Simulation summary

orthorhombic Al1 Ca2 Ga1 O5 (Ima2) by r2SCAN meta-GGA -> largest squared coupling factor of the longitudinal thickness mode 0.8 %, maximum longitudinal piezoelectric coefficient d33 2.9 pC/N, largest e33 over all crystal orientations 0.48 C/m2, maximum effective transverse piezoelectric coefficient e31,f 0.82 C/m2, piezoelectric voltage coefficient g33 along the direction of its maximum 24.5 mV m/N, largest ratio of the squared effective piezoelectric coefficient e31,f to the absolute permittivity 4.1 GPa
NaSnN (P63mc) by r2SCAN+rVV10 -> largest squared coupling factor of the longitudinal thickness mode 4.1 %, maximum longitudinal piezoelectric coefficient d33 39.7 pC/N, largest e33 over all crystal orientations 0.57 C/m2, maximum effective transverse piezoelectric coefficient e31,f 1.23 C/m2, piezoelectric voltage coefficient g33 along the direction of its maximum 285.9 mV m/N, largest ratio of the squared effective piezoelectric coefficient e31,f to the absolute permittivity 10.2 GPa